Simulation summary

Task: estimate the r2SCAN on r2SCAN+rVV10 geometries result for a surface Ir atom (bonded to 9 Ir, and to Ir of the adsorbate; level with the adsorbate-free surface's top heavy atom; one of 2 alike) beside intact adsorbed (1,3-cyclohexadiene)(methylcyclopentadienyl)iridium on clean Ir(111) surface (coverage 0.98 per nm²) (remark: partly dissociated, with a bond stretched by over 18%).
Answer: ground-state QTAIM charge of Ir -0.09 e and range of initial-state Ir 4f7/2 core-level shifts among like atoms (max − min) 0.06 eV